Computed values

Q: What does PET-OMAD-S (machine-learned potential) give for SnPtO$_4$ in Fdd2?
A: The transverse speed of sound in a polycrystal is 3.030 km/s and the elastic Debye temperature is 448.8 K.

Task: estimate the rev-vdW-DF2 result for HfSe in P4/nmm.
Answer: calculated band gap 0.00 eV